Calculated properties

Within DFT-r2SCAN, ZrFe$_{5}$P$_{3}$(101) surface [Pnma] (P termination above Fe and ZrP) is found to have an E$_{vac}$ − E$_{F}$ of 4.1 eV. Within DFT-r2SCAN, Dy$_{2}$MgGe$_{2}$(110) surface [P4/mbm] (half a plane of Mg termination above Dy) is found to have an E$_{vac}$ − E$_{F}$ of 3.4 eV. Y$_{3}$Sc$_{3}$NiTe$_{2}$(11-20) surface [P-62m] (Sc termination above 2 Y and NiTe$_{2}$) was studied in DFT-r2SCAN, where its E$_{vac}$ − E$_{F}$ equals 3.3 eV. Within DFT-r2SCAN, LaMgPdGe$_{2}$(001) surface [I-4m2] (half a plane of Ge termination above MgPd) is found to have an E$_{vac}$ − E$_{F}$ of 4.3 eV. CaCo$_{2}$P$_{2}$(101) surface [I4/mmm] (P termination above Co) was studied in DFT-r2SCAN, where its E$_{vac}$ − E$_{F}$ equals 4.8 eV. L21 Cu$_{2}$ZrAl(100) surface (2 Cu termination above ZrAl) was studied in DFT-r2SCAN, where its E$_{vac}$ − E$_{F}$ equals 4.5 eV. Ho$_{2}$CoIn$_{8}$(101) surface [P4/mmm] (half a plane of In termination above In and Ho) was studied in DFT-r2SCAN, where its E$_{vac}$ − E$_{F}$ equals 3.9 eV. Fe$_{2}$Ga$_{3}$(0001) surface [P-3m1] (Ga termination above Fe) was studied in DFT-r2SCAN, where its E$_{vac}$ − E$_{F}$ equals 4.5 eV.